Computed values

MgRuPdSn (F-43m, No. 216) / DFT-r2SCAN / real part of the relative permittivity at 633 nm -3.4 / absorptive part ε_2 of the complex permittivity for 633 nm light 14
Fe3Co (P4/nmm, No. 129) / DFT-r2SCAN / elastic constant C11 280 GPa / elastic constant C12 161 GPa / elastic constant C13 146 GPa / elastic constant C33 267 GPa / elastic constant C44 132 GPa / elastic constant C66 132 GPa
ZnGa3As4 (I-42m) / DFT-r2SCAN / closest Zn–As contact distance 2.44 Å / closest Ga–As contact distance 2.45 Å
La4NiIr2 (C2/m, No. 12) / DFT-r2SCAN / elastic constant C11 67.7 GPa / elastic constant C12 43.7 GPa / elastic constant C13 42.2 GPa / elastic constant C22 84.8 GPa / elastic constant C23 49.7 GPa / elastic constant C33 70.6 GPa
CuAsTe (Pnma, No. 62) / DFT-r2SCAN / 5s orbital population per Te atom (occupied states) 1.8 / normalized first moment of the occupied Te 5s projected density of states about E_F -11.82 eV / 5p orbital population per Te atom (occupied states) 4.4 / normalized first moment of the occupied Te 5p projected density of states about E_F -3.48 eV
Rh8Pd (I4/mmm, No. 139) / DFT-r2SCAN / 4d orbital population per Rh atom (occupied states) 8.1 / normalized first moment of the occupied Rh 4d projected density of states about E_F -3.10 eV / 4d orbital population per Pd atom (occupied states) 9.1 / normalized first moment of the occupied Pd 4d projected density of states about E_F -3.54 eV
K6MnS4 (P63mc, No. 186) / r²SCAN+rVV10 / formation energy from the elements -1.32 eV/atom
Ba2Mg4InGe3 (P-4m2) / DFT-r2SCAN / real part of the relative permittivity at 633 nm 9.4 / absorptive part ε_2 of the complex permittivity for 633 nm light 12